Calculated properties

Compound & Case & Method & Remark & C_Q(¹⁷O) [MHz] \\
\hline
non-crystalline In-Zn oxide of metal composition In:Zn = 1:2 & O atom (bonded to 2 In and 2 Zn; 2.98 Å from the defect) at interstitial H (charge +1; as a hydroxyl; nearest metals Zn at 2.4 Å, Zn at 2.6 Å, Zn at 2.6 Å, In at 2.7 Å and In at 2.8 Å) & LAK on r2SCAN geometries & such values missed their lab check; a learned potential made the glass & 3.25 \\